| Compound | Symmetry | System | Method | Remark | Result |
|---|---|---|---|---|---|
| α-GaN | - | point defect Cr(Ga), charge -1, spin 2, about C3v symmetry, nucleus: N with 3 Ga at 1.92 Å and 1 Cr at 2.02 Å, 2.02 Å from the atom with the most spin | r²SCAN on HSE06 geometries | in a test radical the isotropic part was over 25% off the all-electron value | isotropic hyperfine parameter A_iso of ¹⁴N -2.28 MHz; ¹⁴N dipolar HFCC A_dip (A∥ = A_iso + 2A_dip) -0.45 MHz |
| β-Si3N4 | P63/m | Os on Si's site, charge -1, spin 1/2, about Cs symmetry, nucleus: N with 2 Si at 1.66 to 1.68 Å and 1 Os at 2.01 Å, 2.01 Å from the atom with the most spin, mean of 2 alike | PBEsol on HSE06 geometries | - | isotropic hyperfine parameter A_iso of ¹⁴N 1.59 MHz; ¹⁴N dipolar HFCC A_dip (A∥ = A_iso + 2A_dip) 3.28 MHz; ¹⁴N nuclear quadrupole coupling constant -1.84 MHz; Voronoi atomic spin population ρ 0.077 electrons |
| c-BN | - | Mg(B)-V(N) complex, charge -1, spin 1/2, about Cs symmetry, nucleus: N with 4 B at 1.54 to 1.58 Å, 1.54 Å from the atom with the most spin, mean of 2 alike | DD-PBE0 on HSE06 geometries | - | isotropic hyperfine parameter A_iso of ¹⁴N 6.44 MHz; ¹⁴N dipolar HFCC A_dip (A∥ = A_iso + 2A_dip) 1.76 MHz; ¹⁴N nuclear quadrupole coupling constant 0.19 MHz; Voronoi atomic spin population ρ 0.029 electrons |
| w-AlN | - | Ti(Al)-Zr(Al) complex, charge +1, spin 1/2, about Cs symmetry, nucleus: N with 2 Al at 1.87 Å, 1 Zr at 2.03 Å and 1 Ti at 2.07 Å, 2.07 Å from the atom with the most spin | PBEsol on HSE06 geometries | - | isotropic hyperfine parameter A_iso of ¹⁴N -3.70 MHz; ¹⁴N dipolar HFCC A_dip (A∥ = A_iso + 2A_dip) 1.83 MHz; ¹⁴N nuclear quadrupole coupling constant -1.05 MHz; Voronoi atomic spin population ρ 0.053 electrons |
| sinoite (Si2N2O) | - | Al(Si)-F(O) complex, charge -1, spin 1/2, about C1 symmetry, nucleus: N with 2 Si at 1.69 to 1.70 Å and 1 Al at 1.87 Å, 3.72 Å from the atom with the most spin | DD-PBE0 on HSE06 geometries | this charge is never the stable one | isotropic hyperfine parameter A_iso of ¹⁴N 17.5 MHz; ¹⁴N dipolar HFCC A_dip (A∥ = A_iso + 2A_dip) 1.53 MHz; ¹⁴N nuclear quadrupole coupling constant -1.88 MHz; Voronoi atomic spin population ρ 0.039 electrons |
| ZrHfO4 | Pc, #7 | Al(Zr)-N(O) complex, polar orthorhombic phase, Hf and Zr in alternate (001) planes, charge +3, spin 1/2, on the O site with 1 Hf and 2 Zr at a mean 2.11 Å, about C1 symmetry, nucleus: N with 2 O at 1.32 to 1.35 Å and 1 Al at 1.94 Å, part of the defect and with the most spin | DD-PBE0 on HSE06 geometries | - | isotropic hyperfine parameter A_iso of ¹⁴N 41.1 MHz; ¹⁴N dipolar HFCC A_dip (A∥ = A_iso + 2A_dip) 34.9 MHz; ¹⁴N nuclear quadrupole coupling constant 4.80 MHz; Voronoi atomic spin population ρ 0.573 electrons |